compound, symmetry, theory, remark, energy of mixing from Rb2Ca2Cl5Br and Rb2Sn2Cl5Br in the Cmmm structure [meV/atom]
Rb2CaSnCl5Br, Amm2, DFT (PBEsol), doubtful: the cell and its end members may not have kept one structure, 12.63